[r2SCAN+D3(BJ)] C₁₀H₆Ga₂F₄N₄ in C2/m: electron effective mass m* = 3.20 m_0